Simulation summary

[r2SCAN meta-GGA] NiRhAu2 (P4mm, no. 99): shortest Ni–Rh bond length = 2.51 Å, shortest Ni–Au bond length = 2.69 Å, shortest Au–Au bond length = 2.80 Å
[r2SCAN meta-GGA] ScHf6Zr (Amm2): reflectivity at 450 nm = 55 %, reflectivity at 550 nm = 58 %, reflectivity at 633 nm = 52 %, reflectivity at 650 nm = 52 %
[r2SCAN meta-GGA] La6In5Bi (Immm, no. 71): La 5d PDOS per atom integrated over occupied states = 2.2, La 5d-band center vs. E_F (occupied states) = -1.78 eV, La 4f PDOS per atom integrated over occupied states = 0.1, La 4f-band center vs. E_F (occupied states) = -1.09 eV, In 5s PDOS per atom integrated over occupied states = 1.2, In 5s-band center vs. E_F (occupied states) = -5.35 eV
[r2SCAN meta-GGA] Mg4Ni2In3 (C2/m, no. 12): stiffness matrix element C46 = -10.2 GPa
[r2SCAN shifted to the HSE06 gap] MgBeB14 (Imma, no. 74): refractive index at 589 nm for light polarized along a = 3.23, n (E ∥ b, λ = 589 nm) = 3.15, refractive index along the c axis at 589 nm = 3.16
[r2SCAN meta-GGA] LiMnSb (P4/nmm, no. 129): band-gap shift per unit pressure = -50.0 meV/GPa, theoretical slope of E_g versus the natural logarithm of volume = 1.89 eV, theoretical derivative of the smallest direct gap with respect to ln V = 1.21 eV, fractional change in magnetic moment per fractional change in volume = 0.22, incompressibility K = 37.8 GPa
[r2SCAN meta-GGA] Cs2IrF6 (P-3m1, no. 164): EFG V_zz (Cs) = 2.26 ×10²¹ V/m², quadrupole asymmetry parameter for cesium = 0.00, magnitude of the Cs quadrupole coupling constant = 0.187 MHz, highest zero-field quadrupole resonance frequency of the Cs nuclei = 0.040 MHz, EFG V_zz (F) = 16.7 ×10²¹ V/m², quadrupole asymmetry parameter for fluorine = 0.21
[r2SCAN meta-GGA] Y6Fe2Pd (Immm, no. 71): average QTAIM charge of Y = 1.05 e, average QTAIM charge of Fe = -1.83 e, average QTAIM charge of Pd = -2.63 e
[r2SCAN+rVV10] CsInPo2 (I4/mcm, no. 140): effective mass of electrons in the (001) plane = 0.34 m_e, electron mass parallel to the c-axis = 0.20 m_e
[HSE06 hybrid DFT] SrYNpO6 (P-31c, no. 163): theoretical bandgap energy = 3.22 eV
[r2SCAN meta-GGA] La2Mn2C2N (C2/m, no. 12): EFG V_zz (La) = 11.3 ×10²¹ V/m², quadrupole asymmetry parameter for lanthanum = 0.77, magnitude of the La quadrupole coupling constant = 56.2 MHz, highest zero-field quadrupole resonance frequency of the La nuclei = 11.3 MHz, EFG V_zz (Mn) = -2.98 ×10²¹ V/m², quadrupole asymmetry parameter for manganese = 0.11
[r2SCAN + spin-orbit coupling] α-MgCl2 (R-3m, no. 166): spin splitting ΔE_VB = 0.00 meV, k-linear spin-splitting coefficient of the valence band = 0.00 eV Å, CB spin splitting = 0.00 meV, conduction-band spin-splitting constant α = 0.00 eV Å
[r2SCAN meta-GGA] PdPtBi (C2/m, no. 12): DOS at the Fermi level = 0.51 per eV per atom
[r2SCAN meta-GGA] Sr2Ag3In (Cm, no. 8): ε_2^inter(3 eV) = 5.2, ε_2^inter(5 eV) = 4.0
[r2SCAN meta-GGA] LaTcRhSi2 (I-4m2, no. 119): DOS at the Fermi level = 0.46 per eV per atom
[r2SCAN+rVV10] CsAgPu2S4 (Cmcm): EFG V_zz (Cs) = -3.58 ×10²¹ V/m², quadrupole asymmetry parameter for cesium = 0.50, magnitude of the Cs quadrupole coupling constant = 0.297 MHz, highest zero-field quadrupole resonance frequency of the Cs nuclei = 0.062 MHz, EFG V_zz (Ag) = -4.18 ×10²¹ V/m², quadrupole asymmetry parameter for silver = 0.06